Simulation summary

Task: estimate the r2SCAN meta-GGA result for the rutile vanadium dioxide(100) surface (space group P42/mnm) (film thickness 4.5 Å).
Answer: mean distance to the closest neighbouring atom 1.796 Å, z_max − z_min of the slab's atomic positions 4.140 Å and shortest interatomic distance 1.792 Å